DFT-PBE predicts that TaTi2VO8 (No. 8) (remark: doubtful: it includes the strain energy of another functional's geometry) has a heat of formation of -2.86 eV per atom. DFT (LDA) predicts that VReS2Se2 (No. 187) has a mean density of states in a window of roughly ±0.2 eV centred on EF of 0.912 states/eV per atom and a max. atomic spin moment ms of 0.000 μB.